Computed values

We ran BEEF-vdW on rev-vdW-DF2 geometries on an ordered monolayer of the phosphonic acid C4H11O3P (R-PO(OH)2 → RPO3H* + H*, R = butyl, H* on a surface anion) on clean (001) surface of monoclinic WO<sub>3</sub> (molecular coverage 1.84 nm⁻², 1 per periodic cell) (remark: not checked against measurements; protons moved, so the layer isn't quite the equation's product) and found that its average reaction energy per adsorbate (uncoated surface and gas as reference, negative = favourable) is -1.70 eV.

We ran r2SCAN+rVV10//rev-vdW-DF2 on solid Pd(C9H12F6NO2)2 (C9H12F6NO2 has SMILES COCCN=C(C)CC([O-])(C(F)(F)F)C(F)(F)F) (molecular solid, space group: P-1, formula units per primitive cell: 1) (remark: the same calculation in rev-vdW-DF2 missed its lab check on differences between like compounds) and found that its static sublimation energy without vibrational contributions is 184.4 kJ mol⁻¹ and its enthalpy of sublimation at 298 K is 178.7 kJ mol⁻¹.

We ran rev-vdW-DF2 with HSE06 band edges on a Si<sub>i</sub> center in cubic aluminum arsenide (chemical potentials referenced to the elemental phases) (remark: a lower state may be missing; not checked against measurements) and found that its defect formation enthalpy with the Fermi energy at midgap is 3.45 eV and its most stable charge state with the Fermi level at midgap is 2 e.

We ran r2SCAN on a nearest-neighbor H<sub>i</sub>–N<sub>i</sub> pair in monoclinic hafnium oxide (total spin moment of 1 μB in the +1 charge state and 0 μB in the 0 charge state, with a metastable structure in the 0 charge state) (remark: one charge is never the lowest (negative U); such energies were too low in their lab check) and found that its vertical photoluminescence energy for electron capture at charge +1 is 1.76 eV and its vertical photoionization energy for electron emission from charge state 0 is 4.40 eV.

We ran LAK ΔSCF on r2SCAN geometries on a Zn atom (neighbours O at 1.90, 1.91, 1.97 and 1.98 Å; nearest metal Zn at 2.91 Å) in InGaZnO<sub>4</sub> in a low-density amorphous state at 4.75 g/cm³ (sample 4, generated by quenching, no defect introduced) (remark: not checked against measurements; a learned potential made the glass) and found that its Zn 2p binding energy relative to the average for zinc in the defect-free film is -0.62 eV.

When the reaction MoF6 → MoF5* + F* at a full inhibitor layer of acetic acid (bound by AcOH + OH* → C2H3O2* + H2O; 3.4 per nm²), less one molecule per cell, on non-crystalline SiO<sub>2</sub> with 4.1 surface OH groups per square nanometer (in-plane cell area 1.45 nm², pressure of the gas 10 Pa) is calculated with transition-state theory on optB88-vdW//r2SCAN+rVV10 (remark: not checked against measurements; an unconfirmed saddle; one patch of a glass that a learned potential made; the slab has a lower form; with estimated vibrations), the log k (base 10, k in s⁻¹) for the surface reaction from the adsorbed state at 400 °C is 4.0.

When gaseous ZrBr3 is calculated with PBE0-D3(BJ), the molecular dipole is 0.00 D, the E(HOMO) is -6.24 eV, the calculated E<sub>LUMO</sub> − E<sub>HOMO</sub> is 3.51 eV, the ZPVE is 6.1 kJ mol⁻¹, the standard molar entropy S°_m(298 K) is 370 J/(mol K) and the wavenumber of the strongest IR-active mode in the harmonic approximation is 318 cm-1.

When an O atom (bonded to 1 In, 1 Ga and 1 Zn; 3.71 Å from the defect) at interstitial H (charge +1; as a hydroxyl; nearest metals Zn at 2.5 Å, In at 2.7 Å, Ga at 2.8 Å, Ga at 3.0 Å and In at 3.1 Å) in non-crystalline In–Ga–Zn oxide with [In]:[Ga]:[Zn] = 3:1:2 is calculated with LAK on r2SCAN geometries (remark: such values missed their lab check; a learned potential made the glass; the structure isn't a minimum in HSE06), the ¹⁷O quadrupolar coupling constant C_Q is 5.09 MHz.

When hcp-Ru STGB (10-11)[1-210] with F solute (one solute per 0.66 nm² of boundary area) is calculated with r2SCAN (remark: not checked against measurements), the E<sub>seg</sub>^FS (substitutional site in bulk Ru → as-cleaved surface site, negative = bound) is -3.88 eV.

When the gas-phase dissociation TaCl5⁻ → TaCl4 + Cl⁻ is calculated with ωB97M-V//ωB97X-D3(BJ) (remark: not checked against measurements), the energy change on dissociation at 0 K is 2.67 eV.

When a nearest-neighbor Sn<sub>Zn</sub>–H<sub>i</sub> pair in wurtzite zinc oxide (charge state +1) is calculated with r2SCAN (remark: such values missed their lab check, which had only other elements), the average change in zinc 2p binding energy from its perfect-crystal value for 2 atoms 2.1 Å from the defect center (initial-state approximation) is 0.79 eV, the Zn 2p binding energy shift relative to defect-free bulk in the initial-state approximation (single atom 2.2 Å from the defect centre) is 0.73 eV, the Zn 2p binding energy shift relative to defect-free bulk in the initial-state approximation (single atom 3.3 Å from the defect centre) is 0.64 eV and the average change in zinc 2p binding energy from its perfect-crystal value for 3 atoms 3.8 Å from the defect center (initial-state approximation) is 0.42 eV.

When the reaction GaH(g) + H* → GaH2* (insertion in a surface bond) at a surface N atom on hydrogen-covered GaN(000-1) (three-quarters of the surface atoms H-terminated, A = 1.05 nm² per cell) is calculated with r2SCAN+rVV10, the transition-state interatomic distance of the Ga–N bond made in the reaction is 3.08 Å, the transition-state interatomic distance of the Ga–H bond made in the reaction is 1.73 Å, the R(N-H) in the transition-state geometry, bond broken is 1.60 Å and the lower bound on ν<sub>imag</sub> at the transition state is 991 cm-1.

We ran r2SCAN + a Boltzmann size-effect model on rhombohedral MoAl<sub>5</sub> (No. 167) ((10-10) single crystal, transport along [-12-10], fully diffuse surface scattering (p = 0)) (remark: not checked against measurements; its bulk resistivity comes from a calculation that missed its lab check) and found that its 295 K resistivity of a 5 nm-thick film is 43.1 uOhm cm, its 295 K resistivity of a 10 nm-thick film is 31.9 uOhm cm and its 295 K resistivity of a 20 nm-thick film is 26.0 uOhm cm.

We ran harmonic transition-state theory on RPBE//rev-vdW-DF2 on loss of one H atom from adsorbed SiH<sub>2</sub>I to the surface, forming SiHI* and H*, on Si-terminated NbSi<sub>2</sub>(10-12) (remark: a bond is so stretched that an adsorbate may be little more than its pieces; further bonds break past the saddle) and found that its log10 of the forward rate coefficient in s⁻¹ at 200 °C is 11.7, its log10 of the forward rate coefficient in s⁻¹ at 300 °C is 11.9 and its log10 of the forward rate coefficient in s⁻¹ at 400 °C is 12.1.

When the gas-phase reaction Ta(CF3)F4 → TaF4 + CF3 is calculated with a collision-limit estimate on PBE0-D3(BJ) (remark: not checked against measurements), the maximum possible log10 k∞ at 200 °C, k∞ in s⁻¹ is -7.4, the maximum possible log10 k∞ at 300 °C, k∞ in s⁻¹ is -2.8 and the maximum possible log10 k∞ at 400 °C, k∞ in s⁻¹ is 0.4.

We ran ωB97X-D3(BJ) on the transition state of the gas-phase reaction MoO2Br2 + SiF(OH)(OSiH3)2 → MoO2(OSiF(OSiH3)2)Br + HBr (singlet path; second reactant: a molecular model of a silanol beside a fluoride; surface modeled: silica) and found that its imaginary frequency magnitude is 660 cm-1 and its net charge of the first reactant fragment from Hirshfeld population analysis is 0.07 e.

We ran transition-state theory on rev-vdW-DF2//r2SCAN+rVV10 on HCOOH adsorbed on bare Cu(111) (0.88 nm² cell, gas at 10 Pa) (remark: this method missed its lab check on desorption) and found that its log10(equilibrium coverage) of the molecularly adsorbed species at 250 °C, as a fraction of sites and with reactions neglected is -8.3.

When a Pt atom (bonded to 6 C) of intact adsorbed Pt(MeCp)Me3 on bare Ir(111) (coverage 0.98 per nm²) is calculated with RPBE ΔSCF on r2SCAN+rVV10 geometries (remark: not checked against measurements; a charge-transfer final state, so the main line may lie higher; less sure for a transition metal in a compound), the core-level Pt 4f7/2 binding-energy shift (relative to Pt bonded to 8 C in gaseous Pt(MeCp)Me3, after adding the adsorbate-free surface's work function) is -0.31 eV.

When the etch step (*N)2(*NH)SiF + HF(g) + H2O(g) → (*N)2SiF2···*NH2 + H2O(g) (HF adding across the Si-N back bond (to *NH), with H2O as the proton's relay) on β-Si<sub>3</sub>N<sub>4</sub>(0001) with F and NH coverages of 6.0 and 6.0 nm⁻² (simulation box with 1.50 nm² in-plane area) is calculated with HSE06-D3(BJ)//r2SCAN+rVV10 (remark: not checked against measurements), the energy change on co-adsorbing the two unreacted molecules (negative means bound) is -0.91 eV, the E(separated products) − E(separated reactants) is 0.32 eV, the ΔE<sub>rxn</sub> from isolated reactants to adsorbed products (before desorption) is 0.06 eV and the desorption energy of the gas-phase product is 0.25 eV.

When the reaction Br(g) → Br(surface) on Al(110) + 4.4 Br/nm² (adsorbed on the bare surface) (periodic surface cell, 0.90 nm² in area) is calculated with r2SCAN+rVV10 (remark: this method missed its lab check), the integral reaction energy at this coverage, averaged from zero coverage is -3.35 eV.

When the gas-phase reaction SiMe3(OEt) + HF → SiMe3F + EtOH is calculated with r2SCAN-D4//PBE0-D3(BJ) (remark: not checked against measurements; the barrier from the reactants' complex may be much higher), the apparent enthalpy barrier of the single step at 298 K, relative to infinitely separated reactants is 58.9 kJ mol⁻¹.

When an N atom (bonded to H and 2 C) of gaseous N,N'-diisopropylformamidine (HiPr-fmd) (one molecule in free space) is calculated with r2SCAN on r2SCAN+rVV10 geometries, the net Bader charge of the nitrogen atom in the ground state is -1.27 e and the atoms-in-molecules (AIM) charge on N with the core vacancy present and its charge counted is -1.20 e.

When wurtzite Al0.67Sc0.33N with Hf on 2.08% of the cation sites and C on 2.08% of the anion sites (stress-free, one quasi-random Al31Sc16HfCN47 cell) is calculated with r2SCAN+rVV10 (remark: this method missed its lab check), the electronic dielectric constant in the basal plane is 5.11 and the ε<sub>∞</sub>,∥ is 5.39.

We ran harmonic transition-state theory on rev-vdW-DF2 on the surface step AlH<sub>2</sub>(N(CH<sub>3</sub>)<sub>3</sub>)* → AlH(N(CH<sub>3</sub>)<sub>3</sub>)* + H* on the Al/Co-terminated CoAl(110) surface (remark: this method missed its lab check on barriers) and found that its log10 of the site-normalized backward rate constant in s⁻¹ at unit coverages, 300 °C is 9.8.

When Hf on Ga's site in β-Ga2O3 (C2/m) (on the 4i site with 6 O neighbours at a mean 2.00 Å) is calculated with DD-RSH-CAM + a hydrogenic model with r2SCAN's band mass (remark: spin-orbit coupling matters here, and is left out; less sure for a partly filled d or f shell; the host's gap may be too wide; this method missed its lab check), the ε(1+/0) − E<sub>v</sub> is 5.71 eV and the E<sub>c</sub> − ε(1+/0) is 0.03 eV.

When the aqueous conversion of [PbF(H2O)3]⁺ (distorted seesaw, singlet) to [PbF(H2O)5]⁺ (pentagonal pyramidal, singlet) (balanced by liquid water) is calculated with r2SCAN-D4/SMD//B3LYP-D4 with no outer waters (remark: not checked against measurements), the ΔG°(25 °C) is 13.6 kJ mol⁻¹.

We ran optB88-vdW//PBE0-D3(BJ) on the gas-phase reaction Al(N(CH3)2)2(acac) → Al(N(CH3)2)2(CH3) + CH3C(O)CHCO (acac: acetylacetonate) (remark: not checked against measurements) and found that its enthalpy of reaction at 298 K is 319.7 kJ mol⁻¹.

When the protonolysis reaction RhCl(CO)<sub>2</sub>(g) + HI(g) → RhI(CO)<sub>2</sub>(g) + HCl(g) is calculated with CCSD(T)//ωB97X-D3(BJ) (remark: the same calculation in ωB97M-V missed its lab check on transition metals' reaction enthalpies), the ΔH<sub>rxn</sub> at 298 K is -35.4 kJ mol⁻¹.

When an N vacancy with added F near the interface of Al2O3 on GaN(0001) (1.5 Å deep in GaN, interface 1, Ga-face (0001) GaN/Al<sub>2</sub>O<sub>3</sub>) is calculated with TASK (remark: one site in one model; shallow levels aren't counted), the equilibrium trap charge state with the Fermi level at E<sub>v</sub> of GaN is 2 e and the charge state with the lowest formation energy for E<sub>F</sub> at the CBM of GaN is 0.00 e.

We ran PBEsol on polar orthorhombic (Pca21) HfO2 with Eu on 12.5% of the cation sites and compensating vacancies on 3.12% of the O sites (stress-free, one quasi-random Hf28Eu4O62 cell) (remark: not checked against measurements) and found that its Hill bulk modulus, B<sub>H</sub> is 198 GPa and its shear modulus (Voigt–Reuss–Hill average) is 85 GPa.

When the initial uptake of RuO4 after the inhibitor (dimethylamino)trimethylsilane (100 Pa; a full layer wherever it stays) on clean Ru(0001) vs. SiOCH modelled as methylated a-SiO<sub>2</sub> with 2.8 Si-CH<sub>3</sub>/nm² and 1.4 OH/nm² (under 10 Pa of precursor) is calculated with transition-state theory on rev-vdW-DF2//r2SCAN+rVV10 (no better than guessing on published processes) (remark: this method missed its lab check on sticking probabilities; first steps on ideal surfaces, not a film's selectivity; one patch of a glass that a learned potential made; the slab may have a lower form; this approach missed its lab check on selectivity; uptake on Ru(0001) may be too high; uptake on SiOCH is rough), the log10 uptake rate on Ru(0001) minus log10 uptake rate on SiOCH at 150 °C is 13.4.

We ran r2SCAN ΔSCF on HSE06 geometries on a Si atom (bonded to 1 F at 1.62 Å, 1 N at 1.74 Å and 2 Si at 2.33 to 2.36 Å; bonded to the added F; 1.3 Å into the Si from the interface) at a regular Si-Si bond with added F (charge -1; 1.2 Å into the Si from the interface) in a stack of nitrided SiO<sub>2</sub> layer on (001)-oriented Si (remark: atoms' shifts narrowly missed their lab check; one small model of the interface; atoms move off their sites; the frozen core made Si's shifts 12% too large in test molecules) and found that its Si 2p core-level shift relative to the same atom in the defect-free structure is 0.54 eV.